Computed values

r²SCAN+SOC gives monoclinic C14H14FeO7 [P2_1] a valence spin splitting of 2 meV and a conduction spin splitting of 0.00 meV.
r²SCAN+SOC gives monoclinic Sr2CoTaO6 [C2/m] a valence spin splitting of 0.00 meV, a valence spin splitting coefficient α of 0.00 eV Å, a conduction spin splitting of 0.00 meV and a conduction spin splitting coefficient α of 0.00 eV Å.
r²SCAN+SOC gives monoclinic C34H20 [C2] a valence spin splitting of 0.00 meV and a conduction spin splitting of 0.00 meV.
r²SCAN+SOC predicts that C14H9ClN2 [P21] has a valence spin splitting of 0.00 meV and a conduction spin splitting of 0.00 meV.
r²SCAN+SOC predicts that orthorhombic LiAlB14 [Imma] has a valence spin splitting of 0.00 meV, a valence spin splitting coefficient α of 0.00 eV Å, a conduction spin splitting of 0.00 meV and a conduction spin splitting coefficient α of 0.00 eV Å.
r²SCAN+SOC gives monoclinic Rb6AuH3Cl2 [C2/m] a valence spin splitting of 0.00 meV, a valence spin splitting coefficient α of 0.00 eV Å, a conduction spin splitting of 0.00 meV and a conduction spin splitting coefficient α of 0.00 eV Å.
r²SCAN+SOC gives trigonal Ti2SnO6 [P-31m] a valence spin splitting of 0.00 meV, a valence spin splitting coefficient α of 0.00 eV Å, a conduction spin splitting of 0.00 meV and a conduction spin splitting coefficient α of 0.00 eV Å.
r²SCAN+SOC predicts that tetragonal ordered CsNa0.5Li0.5Te [P-4m2] has a valence spin splitting of 0.00 meV and a conduction spin splitting of 0.00 meV.
r²SCAN+SOC gives rhombohedral KAg2AsBr6 [R3] a valence spin splitting of 4 meV, a valence spin splitting coefficient α of 0.09 eV Å, a conduction spin splitting of 4 meV and a conduction spin splitting coefficient α of 0.15 eV Å.
r²SCAN+SOC gives triclinic C17H11Br2NO2 [P-1] a valence spin splitting of 0.00 meV, a valence spin splitting coefficient α of 0.00 eV Å, a conduction spin splitting of 0.00 meV and a conduction spin splitting coefficient α of 0.00 eV Å.
r²SCAN+SOC predicts that orthorhombic LiLaZr2N4 [Cmcm] has a valence spin splitting of 0.00 meV, a valence spin splitting coefficient α of 0.00 eV Å, a conduction spin splitting of 0.00 meV and a conduction spin splitting coefficient α of 0.00 eV Å.
r²SCAN+SOC predicts that AgCu3S2 [Ibam] has a valence spin splitting of 0.00 meV, a valence spin splitting coefficient α of 0.00 eV Å, a conduction spin splitting of 0.00 meV and a conduction spin splitting coefficient α of 0.00 eV Å.
r²SCAN+SOC gives monoclinic Ba2UO2(PO4)2 [C2/m] a valence spin splitting of 0.00 meV, a valence spin splitting coefficient α of 0.00 eV Å, a conduction spin splitting of 0.00 meV and a conduction spin splitting coefficient α of 0.00 eV Å.
r²SCAN+SOC predicts that orthorhombic CsNaPbO3 [Cmcm] has a valence spin splitting of 0.00 meV, a valence spin splitting coefficient α of 0.00 eV Å, a conduction spin splitting of 0.00 meV and a conduction spin splitting coefficient α of 0.00 eV Å.
r²SCAN+SOC predicts that orthorhombic Tl3AtBr2 [Immm] has a valence spin splitting of 0.00 meV, a valence spin splitting coefficient α of 0.00 eV Å, a conduction spin splitting of 0.00 meV and a conduction spin splitting coefficient α of 0.00 eV Å.
r²SCAN+SOC predicts that monoclinic Li2TlBi3S6 [C2/m] has a valence spin splitting of 0.00 meV, a valence spin splitting coefficient α of 0.00 eV Å, a conduction spin splitting of 0.00 meV and a conduction spin splitting coefficient α of 0.00 eV Å.